| crystal | symmetry | theory | E_form [eV/atom] |
|---|---|---|---|
| LiAu2Si | Fm-3m | HSE | -0.25 |